First-principles data

gaseous GaH2(OtBu) by PBE0-D3(BJ) => permanent dipole moment 1.12 D, energy of the highest occupied molecular orbital -7.75 eV, calculated H-L gap 6.57 eV, E_ZPE 365.4 kJ/mol, standard molar entropy at 298 K 379 J/(mol K), wavenumber of the strongest IR-active mode in the harmonic approximation 733 cm^-1
isolated neutral Cr–In atom pair, lowest electronic state found, positive when In carries the partial positive charge by scalar-relativistic r2SCAN => electric dipole moment μ(r = 0.25 Å) -0.64 D, electric dipole moment μ(r = 0.3 Å) 1.60 D, electric dipole moment μ(r = 0.35 Å) 1.74 D, electric dipole moment μ(r = 0.4 Å) 1.52 D, electric dipole moment μ(r = 0.45 Å) 0.99 D, electric dipole moment μ(r = 0.5 Å) 0.59 D